compound, case, functional, remark, "EB(Mg 2p3/2) (EF = 0, calibrated to one experimental line) [eV]"
Mo(110) (clean surface), "Mg atom (bonded to 4 C, and to 3 Mo of the surface) of intact adsorbed MgCp2, coverage 0.89 × 10¹⁴ cm⁻²", PBEsol ΔSCF on r2SCAN+rVV10 geometries, "its lab check passed, but had no case like this; partly dissociated, with a bond stretched by over 18%; its calibration, in a metal, may not carry over", 49.71